formula, space group, system, functional, remark, result
gallium antimonide, -, "vanadium substituting for gallium, total spin moment of 2 μB in the 0 charge state and 3 μB in the -1 charge state", HSE06, -, E(0/-1) - E_VBM 0.51 eV; E_CBM - E(0/-1) 0.26 eV
o-hafnium oxide, Pca2_1, "lanthanum substituting for hafnium (LaHf), charge +2, spin 3/2, about C1 symmetry, nucleus: La with 8 O at 2.28 to 2.95 Å, part of the defect, 4.67 Å from the atom with the most spin", DD-PBE0 on HSE06 geometries, "a lower, rearranged state exists; the ground state is unsure; the defect's images may have set the spin's place; the electron may be partly the host's own", Voronoi spin population of the atom 0.044 electrons
a single Fe adatom at an A step (with a square microfacet) of Ru(0001), -, -, transition-state theory on r2SCAN+rVV10 with PBEsol's prefactor, "this method missed its lab check on barriers; the slab's magnetism may be an artefact; the prefactor is assumed, and may be tenfold off", push-out rate per path for descending the step at 25 °C 27 s⁻¹; push-out rate per path for descending the step at 100 °C 4500 s⁻¹; push-out rate per path for descending the step at 250 °C 1.5e+06 s⁻¹; push-out rate per path for descending the step at 400 °C 3.8e+07 s⁻¹
prereaction complex for gas-phase formation of SiHI2NHN(CH3)2 and H2 from SiH2I2 and (CH3)2NNH2 by protonolysis, -, calculated as a singlet, PBE0-D3(BJ)//ωB97X-D3(BJ), not checked against measurements, relative enthalpy ΔH at 298 K (isolated reactants taken as zero) -31.9 kJ/mol
O vacancy near the interface of SiO2 on Si3N4 (model 2), -, "at a depth of 1.3 Å in amorphous SiO2 from interface 1, 2-fold coordinated by Si, EF = E_VBM of a-Si3N4, relative to molecular O2", HSE06, one site in one model; includes a wider rearrangement of the stack; not checked against measurements, defect formation energy in charge state -1 9.17 eV; defect formation energy in charge state -2 12.95 eV
C-type (bixbyite) In2O3(111) without adsorbates, -, "B atom (in BCl2; bonded to 2 Cl, and to O of the surface) of reacted BCl3 (split into BCl2 (on O) and Cl (on In)), adsorbed at a surface density of 0.56 × 10¹⁴ per cm²", r2SCAN+rVV10, other products may be lower, interatomic distance between bonded B and Cl atoms 1.76 Å; B(adsorbate)-O(surface) bond distance 1.35 Å; z coordinate relative to the highest non-hydrogen atom of the slab without adsorbate 1.5 Å
cubic BN (F-43m) with a 1.56% Si fraction on the B sublattice (1.3×10²¹ cm⁻³), -, "non-SOC calculation, ordered array of neutral impurities, host at its undoped r2SCAN lattice constants", r2SCAN, the same calculation in HSE06 missed its lab check, "computed bandgap shift upon doping, measured between the host-like band edges -0.123 eV"
single Fe atom adsorbed at the B step edge (triangular microfacet) of Pd(111), -, -, transition-state theory on RPBE with PBEsol's prefactor, "the same calculation in r2SCAN+rVV10 missed its lab check on barriers; the adatom is metastable, as it's lower once it enters or rearranges the surface; the slab's magnetism may be an artefact", rate constant k(25 °C) per path for hops along the step's lower edge 9.9e+06 s⁻¹; rate constant k(100 °C) per path for hops along the step's lower edge 1.2e+08 s⁻¹; rate constant k(250 °C) per path for hops along the step's lower edge 2e+09 s⁻¹; rate constant k(400 °C) per path for hops along the step's lower edge 9.8e+09 s⁻¹
Ga2O3 in the amorphous state, -, "Ga atom (bonded to 4 O; to 5 O without the defect; 2.50 Å from the defect) at interstitial H (charge -1; as a hydroxyl; nearest metals Ga at 2.3 Å, Ga at 2.3 Å, Ga at 2.4 Å, Ga at 2.5 Å and Ga at 2.9 Å)", r2SCAN, such values missed their lab check; a learned potential made the glass; metals trap two of the electrons; includes a lasting rearrangement of the glass, ⁷¹Ga QCC (C_Q) 16.5 MHz; asymmetry parameter η of the electric field gradient tensor 0.71
gaseous S(NEt2)2, -, name: bis(diethylamido)sulfur, binary-encounter-Bethe (BEB) theory on Hartree-Fock orbitals with an ωB97M-V threshold, not checked against measurements, "σ_ion (total, electron impact, 10 eV) 0.491 Å²; σ_ion (total, electron impact, 12 eV) 1.41 Å²; σ_ion (total, electron impact, 15 eV) 3.63 Å²; σ_ion (total, electron impact, 20 eV) 9.70 Å²; σ_ion (total, electron impact, 30 eV) 19.1 Å²; σ_ion (total, electron impact, 50 eV) 27.2 Å²"
reaction Ni(PF3)4(g) + SiH3Cl(g) → NiSi(s) + 4 PF3(g) + H2(g) + HCl(g), -, -, r2SCAN+rVV10//rev-vdW-DF2, "this method missed its lab check, putting depositions too far uphill", "electronic energy change of the reaction, ΔE 2.29 eV; ΔrG at 200 °C, pi = 1 bar for every gas -0.80 eV; ΔrG at 300 °C, pi = 1 bar for every gas -1.38 eV; ΔrG at 400 °C, pi = 1 bar for every gas -1.95 eV"
4H-silicon carbide, P6_3mc, "vacancy-sulfur pair (VC–SC), polytype 4H, total charge Q = +2, local symmetry Cs", r2SCAN, -, average S–Si bond length over 3 bonds to the defect S 2.182 Å; total magnetic moment (spin contribution) 0 Bohr magnetons